Computed values

| Compound | Case | Functional | Remark | log10 of the uptake selectivity for W(110) over AlN (ratio of rates) at 150 °C | log10 of the uptake selectivity for W(110) over AlN (ratio of rates) at 250 °C | log10 of the uptake selectivity for W(110) over AlN (ratio of rates) at 350 °C |
|---|---|---|---|---|---|---|
| bare W(110) versus AlN(0001), with NH2 on three in four of the top Al atoms and NH3 on the rest | initial uptake of tetrakis(dimethylamido)hafnium after the inhibitor aniline (100 Pa; a layer with a one-molecule gap in each cell wherever it stays), precursor at 10 Pa | transition-state theory on rev-vdW-DF2//r2SCAN+rVV10 (no better than guessing on published processes) | this method missed its lab check on sticking probabilities; first steps on ideal surfaces, not a film's selectivity; this approach missed its lab check on selectivity; uptake on W(110) may be too high | 11.4 | 10.8 | 10.4 |